Computed values

[r²SCAN+D4] Ra4S3O [C2/m]: energy of mixing from RaO and RaS in the P63/mmc structure = 87.31 meV/atom